compound  space group  case  functional  result
intermetallic Gd2Rh3Al  R-3m, No. 166  external pressure of 7.5 GPa  PBEsol  change in volume -4.701 %
MnBPb  P21/m  spins parallel  HSE12s  calculated band gap 0.00 eV